Crystal, Theory, Remark, Result
cyclo[CCHCH(O)CHCHCH] adsorbed on Ir(211), RPBE//rev-vdW-DF2, the same calculation in rev-vdW-DF2 missed its lab check, formation energy w.r.t. H2O(g) + CH4(g) + H2(g) 8.10 eV
Al(N(CH3)3) adsorbed on Co(0001), RPBE//rev-vdW-DF2, the same calculation in rev-vdW-DF2 missed its lab check, "formation energy relative to Al(s), CH4(g), NH3(g) and H2(g) 2.36 eV"